First-principles data

* ferroelectric orthorhombic hafnium dioxide, pair made of Si substituting for Hf and Sc substituting for Hf, charge -2, spin 1/2, about C1 symmetry, nucleus: Sc with 7 O at 2.13 to 2.35 Å, part of the defect, 3.25 Å from the atom with the most spin: PBEsol on HSE06 geometries (remark: not checked against measurements; the electron may be partly the host's own) ⁴⁵Sc quadrupolar coupling constant CQ -9.66 MHz